Computed values

Crystal  System  Functional  Remark  Infrared intensity per cell for polarization perpendicular to the surface [km/mol]
hydroxylated (101) face of α-cristobalite SiO₂ with 4.9 OH nm⁻² present as single silanols  band of the O-H stretch of hydrogen-bonded OH bonded to Si (one mode per cell) at the reacting site before the step Ga-O-H* + HfCl4 → Ga-O-HfCl3* + HCl (earlier: GaMe3 binds at O-H and loses Me as CH4, then H2O replaces the grafted group's Me with OH, releasing CH4 (twice)), 1.6 nm² cell  r²SCAN+rVV10  not checked against measurements  160
otherwise clean Si(001)-2×1  band of the Si-Si stretch of Si bonded to two Si (mixed with the motion of the slab's own bonds; one mode per cell) at the reacting site after the step SiH2* → Si* + H2(g) (bridging the two atoms of one dimer (Si and Si)), 2.4 nm² cell  r²SCAN+rVV10  not checked against measurements; the product may have lower forms  0.4
hydroxylated monoclinic HfO2(001), with 7.6 bridging OH per nm²  band of the O-H stretch of weakly hydrogen-bonded OH bonded to two Hf (the higher in wavenumber of 2 such; one mode per cell) at the reacting site after the step O-H* + (O)2HfCl2* → (O)3HfCl* + HCl (earlier: HfCl4 binds at O-H and loses Cl as HCl, then the grafted group loses Cl as HCl to another O-H; one surface proton had also moved), 1.1 nm² cell  GGA-PBEsol  not checked against measurements; the product may have lower forms  23
β-Si₃N₄(0001) functionalized with NH₂ at 6.0/nm² and NH at 6.0/nm²  band of the Si-N stretch of NH2 bonded to Si (mixed with the motion of the slab's own bonds; 4 modes per cell) at the reacting site before the step N-H* + SiMe3(NMe2) → N-SiMe2(NMe2)* + CH4, 1.5 nm² cell  r²SCAN+rVV10  not checked against measurements  86
amorphous InGaZnO4 with 6.9 OH per nm²  band of the Mo-O stretch of O bonded to Mo (the lower in wavenumber of 2 such; one mode per cell) at the reacting site after the step O-H* + O-MoO2Cl* → (O)2MoO2* + HCl (earlier: MoO2Cl2 binds at O-H and loses Cl as HCl), 1.2 nm² cell  GGA-PBEsol  not checked against measurements; one small patch, and a learned potential made the glass; the product may have lower forms  75
Ge(001)-2×1 surface without adsorbates  band of the Ge-Si stretch of SiH2 bonded to C and Ge (one mode per cell) at the reacting site after the step SiH3CH3(g) → SiH2CH3* + H* (at the two atoms of one dimer (bare Ge and bare Ge)), 2.6 nm² cell  rev-vdW-DF2  not checked against measurements; the product may have lower forms  0.0